First-principles data

crystal	space group	case	method	remark	surface formation energy [J m-2]
ordered GaP0.6As0.4 (100)	I-4m2	4.0-Å-thick slab	r²SCAN	doubtful: it includes the strain energy of another functional's geometry	0.63
WMo2Si6 (001)	C222	19.7-Å-thick slab	r²SCAN	-	2.05